The (110) surface of PdAuSn in I4mm, no. 107 (slab thickness = 15.0 Å) was studied in r2SCAN+SOC, where its N(E) within ~0.2 eV of E$_{F}$ equals 0.321 states/eV per atom. Within PBEsol, a thin (110)-oriented layer of MnAu$_{2}$Zn (around 9 angstroms thick, outermost gold swapped out for palladium) is found to have a N(E) within ~0.2 eV of E$_{F}$ of 0.507 states/eV per atom, a spin polarization near E$_{F}$ of -22.64 % and a largest single-site spin moment (m$_{max}$) of 4.156 Bohr magnetons.